Calculations on ZnC4H4Se4 (space group C2) with r²SCAN yield a D_calc of 2.941 g/cm³, an avg. NN distance rNN of 1.487 angstrom, an a-axis length of 9.478 angstrom, a b of 7.651 angstrom, a length of lattice vector c of 7.814 angstrom and a cell angle beta (conventional cell) of 120.3 degrees.
With r²SCAN, we obtain for tetragonal Au2AgZn (space group P4/mmm) (pressurized to 16 GPa) a D_calc of 15.68 g/cm³, an avg. NN distance rNN of 2.678 angstrom, a shortest Au–X distance (X in the first shell) of 2.629 angstrom and a volume strain εV of -9.038 %.
Calculations on tetragonal Au2CdI4 (space group P-42m) with HSE yield a D_calc of 6.334 g/cm³, an avg. NN distance rNN of 2.811 angstrom, an a-axis length of 6.515 angstrom, a length of lattice vector c of 6.263 angstrom and an average of the 4 shortest interatomic distances from the Au site of 2.809 angstrom.
Calculations on monoclinic Mg4CdZnS6 (space group P2/m) with GGA-PBEsol yield a D_calc of 3.682 g/cm³, an avg. NN distance rNN of 2.580 angstrom, an a-axis length of 6.378 angstrom, a b of 3.678 angstrom, a length of lattice vector c of 8.984 angstrom and a cell angle beta (conventional cell) of 90.09 degrees.
Calculations on Bi4Se4I3Cl (space group Cm) with r2SCAN+D3(BJ) yield a D_calc of 6.394 g/cm³, an avg. NN distance rNN of 2.950 angstrom, an a-axis length of 27.85 angstrom, a b of 4.189 angstrom, a length of lattice vector c of 7.229 angstrom and a cell angle beta (conventional cell) of 105.0 degrees.
With r²SCAN, we obtain for tetragonal CaCdYZn (space group P4mm) a D_calc of 5.062 g/cm³, an avg. NN distance rNN of 3.138 angstrom, an a-axis length of 3.687 angstrom, a length of lattice vector c of 7.402 angstrom and an average of the 14 shortest interatomic distances from the Cd site of 3.442 angstrom.
Calculations on cubic TiAuGa (space group F-43m) (biaxial ε∥ = -3.6%, (001) plane) with r²SCAN yield a D_calc of 9.658 g/cm³, an avg. NN distance rNN of 2.604 angstrom, a shortest Ga–X distance (X in the first shell) of 2.604 angstrom, a longest Ga bond length in the first coordination shell of 2.604 angstrom and a strain component in the direction normal to (001) of 5.092 %.
Calculations on Re3S3Se2Te (space group Cm) with r2SCAN+D3(BJ) yield a D_calc of 8.710 g/cm³, an avg. NN distance rNN of 2.439 angstrom, an a-axis length of 17.32 angstrom, a b of 3.219 angstrom, a length of lattice vector c of 6.662 angstrom and a cell angle beta (conventional cell) of 105.2 degrees.
Calculations on rhombohedral MoZn3Ga3 (space group R-3m) with r²SCAN yield a D_calc of 7.457 g/cm³, an avg. NN distance rNN of 2.668 angstrom, an a-axis length of 5.336 angstrom, a length of lattice vector c of 13.58 angstrom and an average of the 12 shortest interatomic distances from the Mo site of 2.703 angstrom.
With r²SCAN, we obtain for tetragonal Ti2Pd2Zn2InAl (space group P-4m2) a D_calc of 7.728 g/cm³, an avg. NN distance rNN of 2.675 angstrom, an a-axis length of 4.412 angstrom, a length of lattice vector c of 6.414 angstrom and an average of the 13 shortest interatomic distances from the Zn site of 2.866 angstrom.
With HSE, we obtain for trigonal RbLiPtF6 (space group P312) a D_calc of 4.385 g/cm³, an avg. NN distance rNN of 2.048 angstrom, an a-axis length of 5.324 angstrom, a length of lattice vector c of 6.194 angstrom and an average of the 6 shortest interatomic distances from the Li site of 2.086 angstrom.
With HSE, we obtain for LiK2AlCl6 (space group Fm-3m) a D_calc of 2.292 g/cm³, an avg. NN distance rNN of 2.579 angstrom, an a-axis length of 9.800 angstrom and an average of the 12 shortest interatomic distances from the K site of 3.467 angstrom.
Calculations on orthorhombic MgFe2O3 (space group Immm) with r²SCAN yield a D_calc of 5.344 g/cm³, an avg. NN distance rNN of 2.085 angstrom, an a-axis length of 2.967 angstrom, a b of 4.197 angstrom, a length of lattice vector c of 9.181 angstrom and an average of the 4 shortest interatomic distances from the Fe site of 2.128 angstrom.
Calculations on CdTiSeO6 (space group P312) with HSE yield a D_calc of 5.365 g/cm³, an avg. NN distance rNN of 1.865 angstrom, an a-axis length of 4.979 angstrom, a length of lattice vector c of 4.833 angstrom and an average of the 6 shortest interatomic distances from the Se site of 1.786 angstrom.
With r2SCAN+D3(BJ), we obtain for tetragonal Ti3Te2 (space group I4/mmm) a D_calc of 6.151 g/cm³, an avg. NN distance rNN of 2.800 angstrom, an a-axis length of 3.501 angstrom, a length of lattice vector c of 17.57 angstrom and a d_avg (Ti site to first-shell neighbours) of 3.021 angstrom.
Calculations on tetragonal AsVO4 (space group I4_1/amd) with r²SCAN yield a D_calc of 4.410 g/cm³, an avg. NN distance rNN of 1.778 angstrom, an a-axis length of 6.750 angstrom, a length of lattice vector c of 6.277 angstrom and an average of the 8 shortest interatomic distances from the As site of 2.274 angstrom.
With r²SCAN, we obtain for monoclinic SrZnCdGeSi (space group C2) a D_calc of 5.663 g/cm³, an avg. NN distance rNN of 2.705 angstrom, an average distance between Zn and its 4 nearest neighbours of 2.671 angstrom and an average distance between Cd and its 4 nearest neighbours of 2.671 angstrom.
Calculations on trigonal SrIr2O6 (space group P-31m) with r²SCAN yield a D_calc of 7.441 g/cm³, an avg. NN distance rNN of 2.030 angstrom, an a-axis length of 5.306 angstrom, a length of lattice vector c of 5.200 angstrom and an average of the 6 shortest interatomic distances from the Sr site of 2.534 angstrom.
With GGA-PBEsol, we obtain for SrSc2O4 (space group P21/m) a D_calc of 4.218 g/cm³, an avg. NN distance rNN of 2.137 angstrom, an a-axis length of 6.134 angstrom, a b of 4.108 angstrom, a length of lattice vector c of 7.704 angstrom and a cell angle beta (conventional cell) of 101.6 degrees. In experiments on SrSc2O4 (Pnma), the density is 4.59 g/cm³.
Calculations on orthorhombic Ge7Sn3 (space group Imm2) with r²SCAN yield a D_calc of 5.441 g/cm³, an avg. NN distance rNN of 2.554 angstrom, an a-axis length of 4.205 angstrom, a b of 4.208 angstrom, a length of lattice vector c of 29.82 angstrom and an average of the 4 shortest interatomic distances from the Sn site of 2.627 angstrom.
Calculations on rhombohedral NbBS (space group R-3m) with r2SCAN+D3(BJ) yield a D_calc of 5.396 g/cm³, an avg. NN distance rNN of 2.244 angstrom, an a-axis length of 3.193 angstrom, a length of lattice vector c of 28.40 angstrom and an average of the 3 shortest interatomic distances from the S site of 2.462 angstrom.
With r²SCAN, we obtain for cubic YCo2Sn (space group Fm-3m) a D_calc of 8.142 g/cm³, an avg. NN distance rNN of 2.783 angstrom, an a-axis length of 6.428 angstrom and an average of the 14 shortest interatomic distances from the Co site of 2.968 angstrom.
With GGA-PBEsol, we obtain for orthorhombic SnGe2S6 (space group Fdd2) a D_calc of 2.929 g/cm³, an avg. NN distance rNN of 2.245 angstrom, an a-axis length of 10.93 angstrom, a b of 23.58 angstrom, a length of lattice vector c of 8.033 angstrom and an average of the 4 shortest interatomic distances from the Sn site of 2.429 angstrom.
Calculations on NaLiSe (space group P42/mmc) with HSE yield a D_calc of 2.680 g/cm³, an avg. NN distance rNN of 2.798 angstrom, an a-axis length of 4.572 angstrom, a length of lattice vector c of 6.456 angstrom and an average of the 8 shortest interatomic distances from the Se site of 2.798 angstrom.